crystal, case, method, remark, result
"monolayer of MoS2, then modified (S replaced by 2 O: 5.7 per nm²)", "recoil ejection of SO2 from the surface, kick along the outward normal to the group SO2 as a whole, which has 2 S-O bonds to the surface and whose S lies 0.71 Å below the highest atom, 1.40 nm² cell at 0 K, one trajectory after a recoil of 1.678 eV, the departing fragment being the kicked atoms with any ligands that hung on them, less any that have broken away", r2SCAN molecular dynamics, "may be off, as the trajectory didn't conserve energy well", drag-back force on the escaping fragment at 596.02 fs 1.36 eV/Å
"AlN(0001), with NH2 on three in four of the top Al atoms and NH3 on the rest, then modified (NH2 replaced by F: 1.0 per nm²)", "recoil ejection of AlF from the surface, single trajectory, 15.69 eV kick to the whole AlF group along the outward normal (3 Al-N surface bonds, Al 2.52 Å below the topmost atom), 1.00 nm² cell at 0 K, fragment taken as the kicked atoms with the ligands they carried, less any lost on the way", r2SCAN molecular dynamics, "may be off, as the trajectory didn't conserve energy well", drag-back force on the escaping fragment at 6.7 fs 5.83 eV/Å; drag-back force on the escaping fragment at 13.72 fs 7.65 eV/Å; drag-back force on the escaping fragment at 21.63 fs 7.31 eV/Å; drag-back force on the escaping fragment at 33.61 fs 5.34 eV/Å; drag-back force on the escaping fragment at 48.61 fs 1.43 eV/Å; drag-back force on the escaping fragment at 66.61 fs 1.63 eV/Å
"monoclinic HfO2(-111), initially bare, with O replaced by 2 Cl at 0.8 per nm²", "recoil ejection of Hf from the surface, kick along the outward normal to the Hf atom, which has 5 Hf-O and 2 Hf-Cl bonds to the surface and lies 1.77 Å below the highest atom, 1.31 nm² cell at 0 K, one trajectory after a recoil of 25.53 eV, the departing fragment being the kicked atoms with any ligands that hung on them, less any that have broken away", r2SCAN molecular dynamics, -, drag-back force on the escaping fragment at 107.06 fs 6.81 eV/Å; drag-back force on the escaping fragment at 143.96 fs 3.45 eV/Å; drag-back force on the escaping fragment at 184.58 fs -3.53 eV/Å
"(100) surface of aluminum, initially bare, with 3.1 fluorine atoms added per square nanometer", "recoil ejection of AlF from the surface, single trajectory, 8.665 eV kick to the whole AlF group along the outward normal (3 Al-F surface bonds, Al 1.62 Å below the topmost atom), 1.27 nm² cell at 0 K, fragment taken as the kicked atoms with the ligands they carried, less any lost on the way", r2SCAN molecular dynamics, -, drag-back force on the escaping fragment at 8.83 fs 5.79 eV/Å; drag-back force on the escaping fragment at 20.6 fs 6.07 eV/Å; drag-back force on the escaping fragment at 35.71 fs 5.07 eV/Å; drag-back force on the escaping fragment at 182.38 fs -4.39 eV/Å; drag-back force on the escaping fragment at 199.02 fs 4.85 eV/Å; drag-back force on the escaping fragment at 335.87 fs -0.33 eV/Å